First-principles data

Pd3Cu (Pmmm) | hybrid DFT (HSE06) | enthalpy of formation -0.10 eV per atom
ZrVSi2O7 (C2) | hybrid DFT (HSE06) (remark: doubtful: it includes the strain energy of another functional's geometry) | enthalpy of formation -3.01 eV per atom